DFT results

Within HSE, orthorhombic Ga3In2P2As3 (space group #44) is found to have a longest distance from Ga to its first shell of neighbours of 2.474 Å.

In3GaSeS3 (space group Pm) (-3% biaxial strain in the (001) plane) was studied in HSE, where its longest distance from Ga to its first shell of neighbours equals 2.680 Å and its strain normal to the (001) plane equals 0.829 %.

Within r²SCAN, orthorhombic GaAl2Ag3Sc3Li3 (space group #44) is found to have a longest distance from Ga to its first shell of neighbours of 2.816 Å.

Within r²SCAN, monoclinic Ga2O3 ([100] axis strained uniaxially by -0.8%) is found to have a longest distance from Ga to its first shell of neighbours of 2.079 Å and a mean transverse strain of 0.234 %.

Within r²SCAN, monoclinic AlGaS2Se (space group #8) (under biaxial strain of +0.5% in the (100) plane) is found to have a longest distance from Ga to its first shell of neighbours of 2.431 Å and a strain normal to the (100) plane of -0.152 %.

Within r²SCAN, orthorhombic GaSc2P (space group #63) (under biaxial strain of +0.5% in the (001) plane) is found to have a longest distance from Ga to its first shell of neighbours of 3.152 Å and a strain normal to the (001) plane of -0.420 %.

Al4GaN5 (space group Immm) (-2.4% biaxial strain in the (001) plane) was studied in r²SCAN, where its longest distance from Ga to its first shell of neighbours equals 2.068 Å and its strain normal to the (001) plane equals 0.820 %.

orthorhombic GaSc3N4 (space group #65) (under biaxial strain of -1% in the (010) plane) was studied in r²SCAN, where its longest distance from Ga to its first shell of neighbours equals 2.319 Å and its strain normal to the (010) plane equals 0.955 %.

triclinic GaAlIn2Se4 (space group #1) (under biaxial strain of -0.8% in the (001) plane) was studied in GGA-PBEsol, where its longest distance from Ga to its first shell of neighbours equals 2.448 Å and its strain normal to the (001) plane equals 0.711 %.

Within r²SCAN, orthorhombic GaTiSi (space group #63) (under an applied pressure of 9 GPa) is found to have a longest distance from Ga to its first shell of neighbours of 3.059 Å and a change in volume of -6.167 %.

Within r²SCAN, orthorhombic GaInPSb (space group #25) (under biaxial strain of +2% in the (100) plane) is found to have a longest distance from Ga to its first shell of neighbours of 2.664 Å and a strain normal to the (100) plane of -1.116 %.

orthorhombic AlGa3P2As2 (space group #25) was studied in r²SCAN, where its longest distance from Ga to its first shell of neighbours equals 2.438 Å.